Computed values

[DD-RSH-CAM] tetragonal AcSF (space group P4/nmm, #129), N(S): transition level above valence band (0/-1) = 2.13 eV, transition level below conduction band (0/-1) = 1.45 eV
[r2SCAN+rVV10 with HSE06 band edges] orthorhombic BaLaAuTeSe₂ (space group Cmcm, #63), V(Au), in the growth that favours it most: formation energy with Fermi level at valence band top (charge 0) = 1.01 eV, formation energy with Fermi level at valence band top (charge -1) = 1.03 eV
[r2SCAN+rVV10 with HSE06 band edges] tetragonal In₂GeSe (space group I4̄2d, #122), Ge(Se), in the growth that favours it most: formation energy with Fermi level in mid gap = 1.48 eV
[r2SCAN with HSE06 band edges] orthorhombic Mg₂GeS₄ (space group Pnma, #62), Geᵢ (remark: further charges may be stable): transition level above valence band (+4/+2) = 0.57 eV, transition level below conduction band (+4/+2) = 2.93 eV, transition level above valence band (+2/0) = 2.17 eV, transition level below conduction band (+2/0) = 1.32 eV
[r2SCAN+rVV10 with HSE06 band edges] triclinic GaSe₂ (space group P1, #1), V(Se), site 1a at 0.5 0.89 0.24, in the growth that favours it most (remark: From another starting structure this defect rearranged the whole cell, so a lower form exists, its energies are upper limits, and its levels may be wrong): formation energy with Fermi level at valence band top (charge 0) = 0.85 eV, formation energy with Fermi level at valence band top (charge -1) = 1.87 eV, formation energy with Fermi level at valence band top (charge -2) = 3.41 eV
[r2SCAN with HSE06 band edges] tetragonal Cu₂MgSiS₄ (space group I4̄2m, #121), Mn(Mg) (remark: Its formation energy is below zero at every Fermi level, so either the crystal takes up this defect in bulk, or a competing phase that would limit it isn't listed): transition level above valence band (0/-1) = 2.94 eV, transition level below conduction band (0/-1) = 0.04 eV
[r2SCAN with HSE06 band edges] hexagonal BaHfSi₃O₉ (space group P6̄c2, #188), V(O), site 6k at 0.42 0.28 0.25: emission width at 300 K (electron capture at charge +2) = 0.87 eV
[r2SCAN with HSE06 band edges] ScAlCO (space group P63mc), Al vacancy, in the growth that favours it most (remark: further charges may be stable): formation energy with Fermi level at valence band top (charge +3) = 2.45 eV, formation energy with Fermi level at valence band top (charge +2) = 3.56 eV, formation energy with Fermi level at valence band top (charge +1) = 4.43 eV, formation energy with Fermi level at valence band top (charge 0) = 5.88 eV, formation energy with Fermi level at valence band top (charge -1) = 6.34 eV, formation energy with Fermi level at valence band top (charge -2) = 7.32 eV